{"formula": "amorphous indium-zinc oxide (5:1 In:Zn)", "case": "In atom (bonded to 5 O; 2.85 Å from the defect) at interstitial H (charge +1; as a hydroxyl; nearest metals In at 2.5 Å, In at 2.7 Å, In at 2.8 Å, In at 2.8 Å and In at 2.9 Å)", "xc": "HSE06 on r2SCAN geometries", "remark": "such values missed their lab check, which had only other elements; a learned potential made the glass", "quadrupole coupling C_Q of ¹¹⁵In [MHz]": 270}
{"formula": "non-crystalline InGaZnO4", "case": "In atom (neighbours O at 2.07, 2.12, 2.15 and 2.28 Å; H at 1.89 Å; nearest metal Ga at 3.14 Å; 1.89 Å from the defect) at interstitial H (charge -1; as H on metal; nearest metals In at 1.9 Å, In at 2.0 Å, Ga at 3.2 Å, Ga at 3.3 Å and Ga at 3.4 Å)", "xc": "HSE06 on r2SCAN geometries", "remark": "such values missed their lab check, which had only other elements; a learned potential made the glass; usually not the lowest form at this charge; includes a lasting rearrangement of the glass; the sign means little, as η is near 1", "quadrupole coupling C_Q of ¹¹⁵In [MHz]": -179, "field-gradient asymmetry η": 0.94}
{"formula": "amorphous indium-gallium oxide (3:1 In:Ga)", "case": "In atom (bonded to 5 O at 2.11 to 2.18 Å), defect-free, melt-quenched sample 2", "xc": "r2SCAN with semicore states", "remark": "such values missed their lab check, which had only other elements; a learned potential made the glass; the sign means little, as η is near 1", "quadrupole coupling C_Q of ¹¹⁵In [MHz]": 193}
{"formula": "amorphous indium-gallium oxide (1:1 In:Ga)", "case": "In atom (bonded to 5 O; 3.90 Å from the defect) at an O vacancy holding one H (charge +1; as H on metal; the missing O was bonded to 1 In and 3 Ga; nearest metals Ga at 1.8 Å, In at 2.0 Å, Ga at 2.5 Å, Ga at 2.7 Å and Ga at 3.0 Å)", "xc": "LAK on r2SCAN geometries", "remark": "such values missed their lab check, which had only other elements; a learned potential made the glass", "quadrupole coupling C_Q of ¹¹⁵In [MHz]": 176}
{"formula": "amorphous 5:1:3 indium-gallium-zinc oxide", "case": "In atom (bonded to 5 O; to 6 O without the defect; 2.15 Å from the defect) at an O vacancy (charge 0; the missing O was bonded to 2 In, 1 Ga and 1 Zn; nearest metals Ga at 1.8 Å, In at 2.1 Å, In at 2.1 Å, Zn at 2.5 Å and Ga at 3.5 Å)", "xc": "LAK on r2SCAN geometries", "remark": "such values missed their lab check, which had only other elements; a learned potential made the glass", "quadrupole coupling C_Q of ¹¹⁵In [MHz]": -136}
{"formula": "amorphous In-Ga oxide (In:Ga = 1:5)", "case": "In atom (bonded to 5 O; 3.51 Å from the defect) at an O vacancy holding one H (charge -1; as H on metal; the missing O was bonded to 1 In and 3 Ga; nearest metals Ga at 1.5 Å, Ga at 2.1 Å, Ga at 2.1 Å, In at 2.3 Å and In at 3.5 Å)", "xc": "r²SCAN", "remark": "such values missed their lab check, which had only other elements; a learned potential made the glass; metals trap two of the electrons, and in HSE06 such forms are almost never as stable as charge +1", "quadrupole coupling C_Q of ¹¹⁵In [MHz]": -150, "field-gradient asymmetry η": 0.71}
{"formula": "amorphous In-Zn oxide (In:Zn = 1:1)", "case": "In atom (bonded to 6 O; to 5 O without the defect; 2.91 Å from the defect) at an O vacancy (charge +2; the missing O was bonded to 2 In and 1 Zn; nearest metals In at 2.1 Å, Zn at 2.2 Å, In at 2.3 Å, Zn at 2.9 Å and In at 2.9 Å)", "xc": "r²SCAN", "remark": "such values missed their lab check, which had only other elements; a learned potential made the glass", "quadrupole coupling C_Q of ¹¹⁵In [MHz]": -202, "field-gradient asymmetry η": 0.30}
{"formula": "amorphous 10:1:1 indium-gallium-zinc oxide", "case": "In atom (bonded to 6 O at 2.13 to 2.28 Å), defect-free, melt-quenched sample 3", "xc": "r²SCAN", "remark": "such values missed their lab check, which had only other elements; a learned potential made the glass", "quadrupole coupling C_Q of ¹¹⁵In [MHz]": 83, "field-gradient asymmetry η": 0.41}
{"formula": "non-crystalline In2O3", "case": "In atom (bonded to 6 O at 2.03 to 2.36 Å), defect-free, melt-quenched sample 2", "xc": "HSE06 on r2SCAN geometries", "remark": "such values missed their lab check, which had only other elements; a learned potential made the glass", "quadrupole coupling C_Q of ¹¹⁵In [MHz]": 184}
{"formula": "amorphous 2:1:1 indium-gallium-zinc oxide", "case": "In atom (bonded to 5 O at 2.11 to 2.25 Å), defect-free, melt-quenched sample 7", "xc": "HSE06 on r2SCAN geometries", "remark": "such values missed their lab check, which had only other elements; a learned potential made the glass", "quadrupole coupling C_Q of ¹¹⁵In [MHz]": -182}
{"formula": "amorphous 3:1:2 indium-gallium-zinc oxide", "case": "In atom (bonded to 6 O at 2.06 to 2.32 Å), defect-free, melt-quenched sample 7", "xc": "LAK on r2SCAN geometries", "remark": "such values missed their lab check, which had only other elements; a learned potential made the glass; the sign means little, as η is near 1", "quadrupole coupling C_Q of ¹¹⁵In [MHz]": 214}
{"formula": "amorphous 4:1:1 indium-gallium-zinc oxide", "case": "In atom (bonded to 7 O; to 6 O without the defect; 2.88 Å from the defect) at interstitial H (charge -1; as a hydroxyl; nearest metals In at 2.4 Å, In at 2.5 Å, In at 2.8 Å, In at 2.9 Å and In at 2.9 Å)", "xc": "LAK on r2SCAN geometries", "remark": "such values missed their lab check, which had only other elements; a learned potential made the glass; it may ionize in a larger cell; metals trap two of the electrons, and in HSE06 such forms are almost never as stable as charge +1; includes a lasting rearrangement of the glass", "quadrupole coupling C_Q of ¹¹⁵In [MHz]": 201}
{"formula": "amorphous In-Ga-Zn oxide (In:Ga:Zn = 1:1:2)", "case": "In atom (with a share of the trapped electrons; neighbours O at 2.12, 2.35 and 2.44 Å; nearest metal Zn at 2.85 Å; 2.89 Å from the defect) at interstitial H (charge -1; as a hydroxyl; nearest metals Zn at 2.3 Å, Zn at 2.5 Å, Zn at 2.6 Å, In at 2.9 Å and Zn at 2.9 Å)", "xc": "LAK on r2SCAN geometries", "remark": "such values missed their lab check, which had only other elements; a learned potential made the glass; it may ionize in a larger cell; metals trap two of the electrons, and in HSE06 such forms are almost never as stable as charge +1; includes a lasting rearrangement of the glass", "quadrupole coupling C_Q of ¹¹⁵In [MHz]": -378, "field-gradient asymmetry η": 0.19}
{"formula": "amorphous In-Ga-Zn oxide (In:Ga:Zn = 2:1:2)", "case": "In atom (bonded to 6 O at 2.10 to 2.35 Å), defect-free, quenched sample 4", "xc": "r²SCAN", "remark": "such values missed their lab check, which had only other elements; a learned potential made the glass", "quadrupole coupling C_Q of ¹¹⁵In [MHz]": 177, "field-gradient asymmetry η": 0.44}
{"formula": "amorphous 4:2:3 indium-gallium-zinc oxide", "case": "In atom (bonded to 6 O at 2.05 to 2.26 Å), defect-free, melt-quenched sample 2", "xc": "r2SCAN with semicore states", "remark": "such values missed their lab check, which had only other elements; a learned potential made the glass", "quadrupole coupling C_Q of ¹¹⁵In [MHz]": -128}
{"formula": "amorphous In-Ga-Zn oxide (In:Ga:Zn = 2:2:1)", "case": "In atom (bonded to 6 O; 2.92 Å from the defect) at interstitial H (charge -1; as H on metal; nearest metals In at 1.8 Å, Ga at 2.7 Å, In at 2.9 Å, Ga at 3.3 Å and Ga at 3.7 Å)", "xc": "r²SCAN", "remark": "such values missed their lab check, which had only other elements; a learned potential made the glass; usually not the lowest form at this charge; includes a lasting rearrangement of the glass", "quadrupole coupling C_Q of ¹¹⁵In [MHz]": -282, "field-gradient asymmetry η": 0.50}
{"formula": "amorphous 3:1:1 indium-gallium-zinc oxide", "case": "In atom (bonded to 6 O; 2.61 Å from the defect) at interstitial H (charge -1; as a hydroxyl; nearest metals In at 2.5 Å, In at 2.6 Å, In at 2.7 Å, Zn at 2.8 Å and In at 2.8 Å)", "xc": "r²SCAN", "remark": "such values missed their lab check, which had only other elements; a learned potential made the glass; metals trap two of the electrons, and in HSE06 such forms are almost never as stable as charge +1; includes a lasting rearrangement of the glass", "quadrupole coupling C_Q of ¹¹⁵In [MHz]": 214, "field-gradient asymmetry η": 0.34}
{"formula": "amorphous 1:3:2 indium-gallium-zinc oxide", "case": "In atom (bonded to 6 O; 3.44 Å from the defect) at interstitial H (charge +1; as a hydroxyl; nearest metals Ga at 2.3 Å, Zn at 2.7 Å, In at 2.7 Å, Ga at 2.9 Å and In at 2.9 Å)", "xc": "HSE06 on r2SCAN geometries", "remark": "such values missed their lab check, which had only other elements; a learned potential made the glass", "quadrupole coupling C_Q of ¹¹⁵In [MHz]": 131}